crystal	system	functional	remark	result
bare Ru(0001)	bis(acetylacetonato)dicarbonylruthenium adsorbed on a full inhibitor layer of bis(dimethylamino)dimethylsilane (bound by SiMe2(NMe2)2 → SiC6H17N2* + ½ H2; 1.9 per nm²), 1.57 nm² cell	optB88-vdW//r2SCAN+rVV10	not checked against measurements	molecular adsorption energy (negative if bound) -0.97 eV
bare cubic TaN(100), distorted	reaction C2H3O2* → C2H3O* + O* at a full inhibitor layer of acetic acid (bound by AcOH → C2H3O2* + ½ H2; 5.2 per nm²), 1.54 nm² supercell	r2SCAN+rVV10	a structure isn't fully relaxed; the ideal slab's distortion is peculiar to this cell	C–O separation at the saddle point for the bond that breaks 1.89 angstrom; lower bound on the saddle-point imaginary frequency 341 cm-1
(-111) facet of monoclinic HfO2 bearing 2.3 terminal and 2.3 bridging hydroxyl (OH) groups per square nanometer	reaction O-H* + Ru(EtCp)2 → O-Ru(EtCp)* + EtCpH (Ru(EtCp)2 = bis(ethylcyclopentadienyl)ruthenium) at a full inhibitor layer of aniline (bound by aniline + OH* → C6H6N* + H2O; 4.6 per nm²), less one molecule per cell,, cell footprint 1.31 nm², gas pressure set to 10 Pa	transition-state theory on HSE06-D3(BJ)//r2SCAN+rVV10	not checked against measurements; from a constrained structure, not a true saddle; with estimated vibrations	Arrhenius activation energy of the surface reaction starting from the adsorbed state at 250 °C 6.42 eV; log10 of the rate constant from the adsorbed state in s⁻¹ at 250 °C -48.7; log10 of the reaction probability at 250 °C -60.0
native oxide of Co metal (wurtzite CoO(0001) model, 5.7 bridging OH groups per nm²)	reaction Ru(acac)2(CO)2 → Ru(acac)(CO)2* + acac* (Ru(acac)2(CO)2 = bis(acetylacetonato)dicarbonylruthenium), cell footprint 1.40 nm², gas pressure set to 10 Pa	transition-state theory on optB88-vdW//r2SCAN+rVV10	r2SCAN+rVV10 missed its lab check on sticking probabilities; a lower path may exist; a lower, reacted state exists; this method nearly closes the oxide's gap	Arrhenius activation energy of the surface reaction starting from the adsorbed state at 250 °C 1.19 eV; log10 of the rate constant from the adsorbed state in s⁻¹ at 250 °C 0.1; log10 of the reverse rate constant in s⁻¹ at 250 °C -1.4; lg(r_f / s⁻¹) per site, reverse reaction excluded, T = 250 °C -4.9
amorphous Al2O3 with 7.2 OH per nm² after the reaction O-H* + CoCp(CO)2 → O-Co(CO)2* + CpH	reaction Co(CO)2* + H2 → Co(CO)(H2)* + CO (with the co-reactant's H-H bond parted), 1.11 nm² supercell	r2SCAN+rVV10	not checked against measurements; one patch of a glass that a learned potential made; the slab has a lower form	E(separated products) − E(separated reactants) 1.40 eV
a-SiO2 (4.1 OH/nm²)	reaction [C8H18O3P]* + Mo(CO)6 → [C8H18O3P]Mo(CO)5* + CO at a full inhibitor layer of octylphosphonic acid (bound by OctPO3H2 + OH* → PC8H18O3* + H2O; 4.1 per nm²), less one molecule per cell,, 1.45 nm² supercell	r2SCAN+rVV10	an unconfirmed saddle; one patch of a glass that a learned potential made; the reference layer relaxed to a lower form; the slab has a lower form	TS bond length of the reacting Mo–O pair 2.78 angstrom; TS bond length of the reacting Mo–C pair 2.81 angstrom
bare TiN(100) surface	reaction [C6H6N]* + Ru(cymene)(chd) → [C6H6N]Ru(cymene)* + chd (Ru(cymene)(chd) = (1,3-cyclohexadiene)(p-cymene)ruthenium) at a full inhibitor layer of aniline (bound by aniline → C6H6N* + ½ H2; 4.5 per nm²), less one molecule per cell,, 1.78 nm² supercell	r2SCAN+rVV10	a spectator ligand has slipped on or left its metal; an unconfirmed saddle	Bader charge on the reacting N atom in the transition state -1.28 e; Bader charge on the reacting Ru atom in the transition state 0.71 e
bare W-terminated WC(0001)	reaction MoO2Cl2 → MoO2Cl* + Cl* at a full inhibitor layer of (dimethylamino)trimethylsilane (bound by SiMe3(NMe2) → SiC4H12N* + CH3*; 1.1 per nm²), 0.88 nm² supercell	optB88-vdW//r2SCAN+rVV10	not checked against measurements	energy of the adsorbed products relative to the separated reactants -4.40 eV
Si(100)-(2×1) with H-Si-Si-H surface dimers (one H per dimer atom)	reaction Si-H* + SnCl4 → Si-SnCl3* + HCl, 1.18 nm² supercell	optB88-vdW//r2SCAN+rVV10	not checked against measurements	energy of the adsorbed products relative to the separated reactants -0.76 eV; byproduct desorption energy, E_des 0.30 eV
β-Si3N4(0001) (surface groups per nm²: 6.0 Si-H, 6.0 NH)	tetrakis(dimethylamido)hafnium adsorbed, cell footprint 1.50 nm², gas pressure set to 10 Pa	transition-state theory on r2SCAN+rVV10	not checked against measurements	log10 of the fractional coverage of physisorbed or chemisorbed intact molecules in equilibrium with the gas at 250 °C, not counting reactions -9.8
pristine Mo(110)	reaction C4H10O3P* + H2 → BuPO3H2 + H* at a full inhibitor layer of butylphosphonic acid (bound by BuPO3H2 → PC4H10O3* + ½ H2; 5.9 per nm²), 1.54 nm² supercell	rev-vdW-DF2//r2SCAN+rVV10	r2SCAN+rVV10 missed its lab check on layers' densities and losses; other bonds change too	energy of the adsorbed products relative to the separated reactants 1.11 eV; E(separated products) − E(separated reactants) 0.74 eV; byproduct desorption energy, E_des -0.37 eV
clean TiSi2(001) with the C54 structure	reaction [C4H9S]* + Hf(NMe2)4 → NMe2* + [C4H9S]Hf(NMe2)3 (Hf(NMe2)4 = tetrakis(dimethylamido)hafnium) at a full inhibitor layer of butanethiol (bound by BuSH → C4H9S* + H*; 5.1 per nm²), less one molecule per cell,, cell footprint 1.57 nm², gas pressure set to 10 Pa	transition-state theory on rev-vdW-DF2//r2SCAN+rVV10	not checked against measurements; from a constrained structure, not a true saddle; the slab has a lower form; the true top may be higher; with estimated vibrations	log10 of the rate constant from the adsorbed state in s⁻¹ at 250 °C -14.6; log10 of the reaction probability at 250 °C -28.2
pristine W(110)	H2 adsorbed on a full inhibitor layer of (dimethylamino)trimethylsilane (bound by SiMe3(NMe2) → SiC5H14N* + ½ H2; 2.0 per nm²), cell footprint 1.48 nm², gas pressure set to 10 Pa	transition-state theory on rev-vdW-DF2//r2SCAN+rVV10	r2SCAN+rVV10 missed its lab check on layers' densities and losses	log10 of the fractional coverage of physisorbed or chemisorbed intact molecules in equilibrium with the gas at 250 °C, not counting reactions -6.8
bare Co(0001)	reaction CoCp(CO)2 → C7H4CoO2* + H* (by C-H scission; CoCp(CO)2 = dicarbonyl(cyclopentadienyl)cobalt), 0.84 nm² cell	rev-vdW-DF2//r2SCAN+rVV10	r2SCAN+rVV10 missed its lab check on barriers	activation barrier relative to the adsorbed state 0.81 eV; transition-state energy referenced to the reactants at infinite separation -1.73 eV
bare Cu(111)	reaction C2F3O2* + H2O → CF3COOH + OH* at a full inhibitor layer of CF3COOH (bound by CF3COOH → C2O2F3* + ½ H2; 6.1 per nm²), 1.48 nm² cell, gas at 10 Pa	transition-state theory on rev-vdW-DF2//r2SCAN+rVV10	r2SCAN+rVV10 missed its lab check on layers' densities and losses; includes a rearrangement of the surface	log10 of the site-normalized net reaction rate in s⁻¹ at 150 °C, with competing channels neglected 0.2; log10 of the site-normalized net reaction rate in s⁻¹ at 250 °C, with competing channels neglected 0.3; log10 of the site-normalized net reaction rate in s⁻¹ at 350 °C, with competing channels neglected 0.4; log10 of the site-normalized net reaction rate in s⁻¹ at 450 °C, with competing channels neglected 0.5
Si0.5Ge0.5(100)-(2×1):H (1 H per dimer atom)	reaction Ge-H* + SiCl4 → Ge-SiCl3* + HCl, cell footprint 1.22 nm², gas pressure set to 10 Pa	transition-state theory on r2SCAN+rVV10	this method missed its lab check on sticking probabilities; one random arrangement of the alloy; other bonds change too; with estimated vibrations	log10 of the site-normalized net reaction rate in s⁻¹ at 150 °C, with competing channels neglected -18.4; log10 of the site-normalized net reaction rate in s⁻¹ at 250 °C, with competing channels neglected -14.8; log10 of the site-normalized net reaction rate in s⁻¹ at 350 °C, with competing channels neglected -12.3; log10 of the site-normalized net reaction rate in s⁻¹ at 450 °C, with competing channels neglected -10.5
pristine NiSi(010) in the Pnma setting, where b is the smallest lattice parameter	MoO2Cl2 adsorbed on a full inhibitor layer of (dimethylamino)trimethylsilane (bound by SiMe3(NMe2) → SiC5H14N* + ½ H2; 0.9 per nm²), 1.13 nm² supercell	r2SCAN+rVV10	the slab has a lower form	shortest distance from the molecule's Cl to the surface's Ni 2.38 angstrom; shortest distance from the molecule's Mo to the surface's Si 2.64 angstrom; shortest distance from the molecule's O to the surface's Si 1.64 angstrom; elevation of the precursor's Mo above the highest non-hydrogen atom of the undisturbed layer -2.3 angstrom; Bader charge of the adsorbate -1.53 e
amorphous WO3 with 4.1 OH per nm² (a model of tungsten's native oxide), carrying the product of O-H* + Ru(dmpd)2 → O-Ru(dmpd)* + Hdmpd	reaction Ru(dmpd)* + H2 → RuH* + Hdmpd, cell footprint 1.46 nm², gas pressure set to 10 Pa	transition-state theory on HSE06-D3(BJ)//r2SCAN+rVV10	not checked against measurements; a structure isn't fully relaxed; one patch of a glass that a learned potential made; the precursor's own reaction is doubtful	Arrhenius activation energy of the gaseous product's desorption step, 250 °C 3.53 eV; log10 of the desorption rate constant of the gaseous product in s⁻¹ at 250 °C -14.0
native oxide of molybdenum, modeled as amorphous MoO3 with 4.1 OH per nm²	tricarbonyl(trimethylenemethane)ruthenium adsorbed on a full inhibitor layer of butanethiol (bound by BuSH + OH* → C4H9S* + H2O; 4.1 per nm²), less one molecule per cell,, 1.46 nm² supercell	r2SCAN+rVV10	one patch of a glass that a learned potential made	d_min(H_molecule–S_inhibitor) 2.81 angstrom; elevation of the precursor's Ru above the highest non-hydrogen atom of the undisturbed layer -1.0 angstrom; Bader charge of the adsorbate -0.01 e